First-principles data

When RhH(PF$_3$) dissociation into RhH and PF$_3$ on the Si-terminated (011) surface of MnP-type RhSi (lattice axes b < a < c) is calculated with rev-vdW-DF2, the TS Rh···P distance (bond cleavage) is 3.78 Å, the magnitude of the TS imaginary frequency with the slab atoms held fixed is 67 1/cm, the net QTAIM charge on the adsorbate in the transition state is -0.90 e and the ΔE$_{ZPE}$‡ for the forward reaction is -0.05 eV.
We ran rev-vdW-DF2 on RhCl(PF3)2* → RhCl(PF3)* + PF3* on C2H5/Rh(111) (C2H5 precoverage = 5.1 nm⁻²) (surface cell area 1.57 nm²) and found that its TS Rh···P distance (bond cleavage) is 2.84 Å, its magnitude of the TS imaginary frequency with the slab atoms held fixed is 81 1/cm, its net QTAIM charge on the adsorbate in the transition state is -0.53 e and its ΔE$_{ZPE}$‡ for the forward reaction is -0.02 eV.